crystal; system; theory; remark; result
beta-Si3N4; substitutional B on the Si site adjacent to a missing N atom, at the N site with 3 Si neighbors (average distance 1.73 Å), spin moment 0 μB in the 0 charge state and 1 μB in the -1 charge state; r2SCAN; "one charge is never the lowest (negative U); such values missed their lab check"; "energy released on relaxing charge state 0 from the equilibrium geometry of charge state -1 to its own 0.83 eV; Huang-Rhys parameter for charge state 0, from the relaxed geometry of charge state -1 16; effective vibrational energy ħΩ of the charge 0 state along the 0/-1 configuration coordinate 43 meV; energy released on relaxing charge state -1 from the equilibrium geometry of charge state 0 to its own 0.74 eV; Huang-Rhys parameter for charge state -1, from the relaxed geometry of charge state 0 15; effective vibrational energy ħΩ of the charge -1 state along the 0/-1 configuration coordinate 41 meV"
near-interface V_W in a-Al2O3/1L WSe2; 3.2 Å from interface 2 on the monolayer WSe2 side, 6-fold Se-coordinated site; HSE06+D3(BJ); "one site in one model; one charge is only metastable; this method missed its lab check"; "defect level (+1/0) above the valence band edge of monolayer WSe2 -0.12 eV; thermodynamic (+1/0) charge-state transition level below the CB minimum of single-layer WSe2 1.87 eV; Et − Ev (+1/0), a-Al2O3 2.07 eV; (+1/0) charge transition level below the CBM of amorphous Al2O3 3.37 eV"
gaseous Ta(NMe2)4; name: tetrakis(dimethylamido)tantalum; G0W0@ωB97X-D3(BJ)//ωB97X-D3(BJ); not checked against measurements; "negative of the energy of occupied level 7 relative to vacuum, counted from the highest, degenerate levels grouped 12.7 eV; negative of the energy of occupied level 8 relative to vacuum, counted from the highest, degenerate levels grouped 13.5 eV; negative of the energy of occupied level 9 relative to vacuum, counted from the highest, degenerate levels grouped 14.6 eV; negative of the energy of occupied level 10 relative to vacuum, counted from the highest, degenerate levels grouped 15.0 eV; negative of the energy of occupied level 11 relative to vacuum, counted from the highest, degenerate levels grouped 15.0 eV; negative of the energy of occupied level 12 relative to vacuum, counted from the highest, degenerate levels grouped 15.2 eV"
reaction Pt(CH3)3(Cp)* → Pt(cyclo[CCHCHCHCH])(CH3)3* + H* on Si-terminated PtSi(011) (axes b < a < c) precovered with 5.7 I per nm²; supercell area of 1.58 nm²; r2SCAN+rVV10//rev-vdW-DF2; "the same calculation in rev-vdW-DF2 missed its lab check on clean surfaces' barriers; the layer rearranges into a higher form than its reference, and a lower one may exist"; transition-state energy referenced to the vapour-phase reactant 1.45 eV